Calculated properties

[r²SCAN] Cs3Cd4As4 (I4/mmm): total magnetic moment per atom = 0.00 μB per atom
[r2SCAN, of the electrons alone, at long wavelengths] Sr3As10P4 (P21/c): Δn = 0.265, optical index n = 3.088